| formula | symmetry | system | theory | remark | result | experiment |
|---|---|---|---|---|---|---|
| trigonal RhCo | P-3m1 | +0.5% uniaxial strain along [11-20] | DFT-PBE | - | D(E) averaged from about 0.4 eV below to about 0.4 eV above E_F 1.248 states/eV per atom; maximum spin magnetic moment on a single atom 1.818 Bohr magnetons; energy difference ΔE with respect to the unstrained lattice 0.293 meV per atom; tension-positive uniaxial stress 1.535 GPa | - |
| monoclinic TiSiO4 | P2/c | at 4 GPa | DFT-PBEsol | doubtful | hole eff. mass (directional harmonic avg.) 1.628 m0 | - |
| zincblende CdS | - | - | DFT-PBEsol | - | theoretical band gap 1.00 eV | band gap 2.4 eV (zincblende, 300 K, direct) |
| rhombohedral Li2AsBiO6 | R3 | - | MACE-MPA-0 (machine-learned potential) | - | K_0 65 GPa | - |
| cubic HfZr3C4 | Pm-3m | +2.4% biaxial strain in the (110) plane, other dimensions held | DFT-PBEsol | - | nearest-neighbor distance averaged over all atoms 2.355 Å; shortest bond length from C to its first coordination sphere 2.355 Å; maximum first-shell bond length around carbon 2.383 Å | - |
| cubic Si3C5 | P-43m | - | SevenNet-l3i5 (machine-learned potential) | - | lowest ω_opt(Γ) (< 0 if imaginary) 363.4 cm⁻¹ | - |
| trigonal In5GaN4As2 | P31m | - | DFT-PBEsol | without LO-TO splitting | ω_max(Γ) 575 cm⁻¹ | - |
| orthorhombic MnCoPtNi | Pmmm | -2.25% biaxial strain in the (100) plane | WC | - | magnetic moment per atom 1.07 Bohr magnetons per atom | - |
| Ti3TaSi8 | C222 | - | SevenNet-l3i5 (machine-learned potential) | - | atomic volume 14.3 Å^3/atom | - |
| monoclinic SnCd3Se3Te | Pm | on the lattice of SnGe3Se3Te | rev-vdW-DF2 | - | nearest-neighbor distance averaged over all atoms 2.778 Å; ⟨d⟩ from the Cd site to its 3 NNs 2.864 Å | - |
| Hf2Zr3S10 | - | 2D sheet, -2.4% biaxial strain in its plane | DFT-r2SCAN | - | ionization energy 6.59 eV | - |
| orthorhombic InGa2P3 | Imm2 | at 8 GPa | GFN1-xTB (tight binding) | - | atomic volume 21.4 Å^3/atom | - |